Calculated properties

formula; space group; system; method; computed band gap Eg [eV]
F6 In2 Ti1; C2/m; +1.5% [001]/[010] shear strain; WC; 1.5
As1 Ba1 I1 Sr1; R3m; -; DD-RSH-CAM; 2.5